Computed values

DFT-r2SCAN predicts that a pair made of fluorine at the oxygen position and fluorine at the oxygen position (F_{O}–F_{O}) in bixbyite yttrium sesquioxide (net charge 0 e) (remark: such values missed their lab check, which had only other elements) has an Y 3d XPS binding energy shift from the pristine host (initial-state approximation, one atom 3.9 Å away from the defect center) of 0.23 eV and an Y 3d XPS binding energy shift from the pristine host (initial-state approximation, one atom 4.2 Å away from the defect center) of -0.20 eV.